At the rev-vdW-DF2 level, tin atom replacing molybdenum next to a missing sulfur atom in a free-standing 2H-MoS2 monolayer (remark: such values missed their lab check) shows a (-/2-) charge transition level above the VBM of 1.91 eV, a (-/2-) charge transition level below the CBM of -0.19 eV and a vacuum-referenced (-1/-2) charge transition level of -4.25 eV.

According to DD-r²SCAN, the point defect Ti_{Mg} in rock-salt magnesium monoxide (in its lowest form at each charge) (remark: not checked against measurements) has a (2+/+) charge transition level above the VBM of 3.83 eV, a linear pressure coefficient of ε(+2/+1) − E_VBM of -3 meV/GPa and a pressure coefficient of the depth of the (+2/+1) charge transition level below the conduction band edge of 68 meV/GPa.

According to DFT (r2SCAN), O interstitial defect in amorphous InGaZnO4 (at a site where it rests at charge 0 as a peroxide ion, with O bonded to In at 2.22 Å, and O bonded to Ga at 1.92 Å, Ga at 2.08 Å, In at 2.39 Å) (remark: a learned potential made the glass; not checked against measurements, and a related check on crystals missed; one site in one model; includes a lasting rearrangement of the glass) has a (0/2-) charge transition level above the VBM of 0.48 eV.

At the DD-RSH-CAM level, the point defect Au_{i} in 4H-carborundum [P63mc] (remark: a lower state may be missing; spin-orbit coupling matters here, and is left out; less sure for a partly filled d or f shell; a charge may not be stable; the guest may have taken a host atom's site; this method missed its lab check) shows a (3+/2+) charge transition level above the VBM of 0.02 eV and a (3+/2+) charge transition level below the CBM of 3.31 eV.

According to DD-r²SCAN, interstitial Rh in wurtzite GaN [P63mc] (net spin 0 μB at charge +3 and 1 μB at charge +2) has a (3+/2+) charge transition level above the VBM of 1.10 eV and a (3+/2+) charge transition level below the CBM of 2.59 eV.

At the r²SCAN+rVV10 on r²SCAN geometries level, one excess Ge atom in hydrogenated a-SiN at 20 at.% H (mean over cells' lowest sites) (remark: not checked against measurements; the glass is a bond-switching model; the guest binds to a flaw of the glass in some cells; a charge between them is left out, as it didn't stay on the guest; inside a band) shows a (4+/2+) charge transition level above the VBM of -0.67 eV.

According to DFT (r2SCAN), the point defect Re_{Hf} in m-hafnium(IV) oxide (net spin 2 μB at charge +1 and 3 μB at charge 0) (remark: this method missed its lab check) has a (+/0) charge transition level above the VBM of 2.39 eV and a (+/0) charge transition level below the CBM of 2.19 eV.

According to hybrid DFT (HSE06), the point defect W_{B} in cubic boron monophosphide (remark: spin-orbit coupling matters here, and is left out; less sure for a partly filled d or f shell) has a (+/0) charge transition level above the VBM of 0.82 eV, a (+/0) charge transition level below the CBM of 1.15 eV, a (0/-) charge transition level above the VBM of 1.48 eV and a (0/-) charge transition level below the CBM of 0.48 eV.

According to r²SCAN with HSE06 band edges, the point defect Cu_{Ga} in zinc-blende gallium monoarsenide [F-43m] (remark: spin-orbit coupling matters here, and is left out; less sure for a partly filled d or f shell; this method missed its lab check) has a (0/-) charge transition level above the VBM of 0.20 eV, a (0/-) charge transition level below the CBM of 1.15 eV, a (-/2-) charge transition level above the VBM of 0.56 eV and a (-/2-) charge transition level below the CBM of 0.80 eV. Experiment gives GaAs (F-43m) a defect level above the valence band of 0.14 eV (for Cu, acceptor, one of five levels), a defect level above the valence band of 0.47 eV (for Cu, double acceptor, second ionization) and a defect level above the valence band of 0.156 eV (for Cu, acceptor, Cu on Ga site, charge transition -/2- tentatively assigned). Experiment gives GaAs (zincblende, F-43m) a defect level above the valence band of 0.44 eV (for Cu, acceptor).

According to HISS, a H_{i}-C_{Si} pair in diamond cubic elemental silicon [Fd-3m] (net spin 1 μB at charge 0 and 0 μB at charge -1) (remark: this method missed its lab check) has a (0/-) charge transition level above the VBM of 1.40 eV and a (0/-) charge transition level below the CBM of 0.02 eV.

At the hybrid DFT (HSE06) level, the point defect Hf_{Al} in w-aluminium nitride (in its lowest form at each charge) (remark: the spin is unsure; not checked against measurements) shows a (0/-) charge transition level above the VBM of 5.44 eV, a linear pressure coefficient of ε(0/-1) − E_VBM of 11 meV/GPa and a pressure coefficient of the depth of the (0/-1) charge transition level below the conduction band edge of 33 meV/GPa.

According to DD-PBE0 on r²SCAN geometries, an extra Cu atom in fluorosilicate glass (SiOF) with 7% F (mean over cells' lowest sites) (remark: not checked against measurements; the glass is a bond-switching model) has a (2+/+) charge transition level above the VBM of 3.30 eV, a (+/0) charge transition level above the VBM of 7.71 eV and a (0/-) charge transition level above the VBM of 7.81 eV.